Within r2SCAN, W3MnB4 (Pmm2) is found to have a g(EF) of 0.30 per eV per atom.
V2CoPt6 (Fmmm) was studied in r2SCAN, where its g(EF) equals 0.67 per eV per atom.
Sc2CoAu (P4/mmm) was studied in r2SCAN, where its g(EF) equals 0.47 per eV per atom.
Within r2SCAN, LiTh2Si2 (P4/mbm) is found to have a g(EF) of 0.21 per eV per atom.
Within r2SCAN, Sc3Co2In (P4/mmm) is found to have a g(EF) of 0.33 per eV per atom.
Sc4AuIn3 (P4/mmm) was studied in r2SCAN, where its g(EF) equals 0.65 per eV per atom.
VRhPt14 (P4/mmm) was studied in r2SCAN, where its g(EF) equals 1.30 per eV per atom.
ZrNb3Mn8 (Cm) was studied in r2SCAN, where its g(EF) equals 0.77 per eV per atom.
Within r2SCAN, TiV2Ga (Ama2) is found to have a g(EF) of 0.79 per eV per atom.
Within r2SCAN, Sr2ZnGa3 (Cm) is found to have a g(EF) of 0.31 per eV per atom.
Within r2SCAN, Zr2Nb3Ge4 (P2_1/c) is found to have a g(EF) of 0.35 per eV per atom.
Sr4ZnGa (P-1) was studied in r2SCAN, where its g(EF) equals 0.66 per eV per atom.
La8Co2Ni (Cm) was studied in r2SCAN, where its g(EF) equals 1.00 per eV per atom.
RbNaInI6 (P1) was studied in r2SCAN+rVV10, where its g(EF) equals 0.056 per eV per atom.
Within r2SCAN, YMg5 (P6/mmm) is found to have a g(EF) of 0.52 per eV per atom.
MgNi7B3 (I4_1/amd) was studied in r2SCAN, where its g(EF) equals 0.51 per eV per atom.
Within r2SCAN, Cr2MnIr9 (P-1) is found to have a g(EF) of 0.77 per eV per atom.
Within r2SCAN, Ni3Cu2Al (P-3m1) is found to have a g(EF) of 0.59 per eV per atom.
Ti4NbFe5 (P4/mmm) was studied in r2SCAN, where its g(EF) equals 0.40 per eV per atom.
La4Zn2GaAl (R-3m) was studied in r2SCAN, where its g(EF) equals 0.90 per eV per atom.
Within r2SCAN, Ca3PtZn (P2_1/c) is found to have a g(EF) of 0.62 per eV per atom.
Within r2SCAN, Ti3Pd2Pt3 (Immm) is found to have a g(EF) of 0.73 per eV per atom.
LaAu2GaAl4 (P4/nmm) was studied in r2SCAN, where its g(EF) equals 0.24 per eV per atom.
Within r2SCAN+rVV10, Li2PaI8 (C2/m) is found to have a g(EF) of 0.14 per eV per atom.